| formula | system | method | remark | bond dissociation energy (BDE) at 0 K [eV] |
|---|---|---|---|---|
| gas-phase dissociation n-C3F7OCH3 → CH3OCF2CFCF3 + F | parent molecule: heptafluoropropyl methyl ether | ωB97M-V//ωB97X-D3(BJ) | not checked against measurements | 5.01 |